Calculated properties

Q: What does EAM (force field) give for MoSi2-type AlAu$_2$?
A: The lowest optical phonon at the zone centre (negative if imaginary) is 95.27 cm⁻¹.